Calculated properties

Formula & Space group & Case & Functional & Remark & Highest Γ-point phonon frequency [cm-1] \\
\hline
triclinic Na$_2$AsPS$_4$ & No. 1 & +2% uniaxial strain along [001] & r2SCAN+D3(BJ) & without LO-TO splitting & 512 \\
trigonal Sn$_2$PtS$_3$Se$_3$ & No. 156 & - & PET-OMat-S+D3(BJ) (machine-learned potential) & without LO-TO splitting & 320 \\